DFT results

r²SCAN shifted to the HSE06 gap run on francium beryllium arsenide FrBe₄As₃ (P4/mmm, #123) finished: calculated onset–gap separation (E_onset − E_gap) = 0.20 eV, lowest photon energy with direct absorption coefficient α_dir ≥ 10 μm⁻¹ = 3.47 eV, linear absorption coefficient (direct transitions, 589 nm) = 2.1 per μm, ideal solar conversion efficiency of a 0.5 micron thick PV cell without phonon-assisted absorption = 24.5 %
r2SCAN run on Pd5Cu2Au5 (C2/m) finished: atomic volume = 15.5 Å^3/atom
r2SCAN run on CaAu2P (Cm) finished: reflectivity for light of wavelength 450 nm = 52 %, reflectivity for light of wavelength 550 nm = 34 %, reflectivity for light of wavelength 633 nm = 29 %, reflectivity for light of wavelength 650 nm = 29 %
r²SCAN+rVV10 shifted to the HSE06 gap run on C₆H₁₂N₂O₅S (P1̄, #2) finished: RI at 589 nm (vibration direction 33° from b) = 1.55, refractive index at 589 nm in a direction 33° from the a axis = 1.76, n at 589 nm along the indicatrix axis 5° from the crystallographic c axis = 1.78
r²SCAN+rVV10 run on lanthanum gallium selenide LaGaSe₂ (Pm, #6) finished: bulk modulus B_0 = 65 GPa
r2SCAN run on lead plutonium oxide PbPuO₄ (Pbcm, #57) finished: electron DOS mass m_de = 6.7 m₀, effective density of states for electrons at room temperature = 4.4e+20 per cm³, energy of the next same-spin conduction band above the lowest conduction band = 0.00 eV, energy of the opposite-spin conduction band minimum above the CBM = 0.80 eV, hole effective mass m_p* = 10 m₀, valence-band density-of-states effective mass = 9.4 m₀
r2SCAN run on alpha′-Ca(BH₄)₂ (I4̄2d, #122) finished: mean net atomic charge of Ca from Bader analysis = 1.63 e, mean net atomic charge of B from Bader analysis = 1.79 e, mean net atomic charge of H from Bader analysis = -0.65 e
r2SCAN run on cesium rubidium fluoride CsRb₂F₃ (Immm, #71) finished: electron occupation of the 5p subshell per cesium atom = 5.9, occupied Cs 5p band center relative to the valence band maximum = -5.28 eV, electron occupation of the 4p subshell per rubidium atom = 6.0, occupied Rb 4p band center relative to the valence band maximum = -7.73 eV, electron occupation of the 2p subshell per fluorine atom = 5.8, occupied F 2p band center relative to the valence band maximum = -0.53 eV